First-principles data

Crystal, Symmetry, Case, Functional, IP [eV]
KCaClBr₂, No. 63, "(1 1 0) surface plane, 12.1 Å film", DFT-r2SCAN, 6.75
RbLiCd3O4, Cm, "(010) surface, 5.5 Å film", GAM, 4.53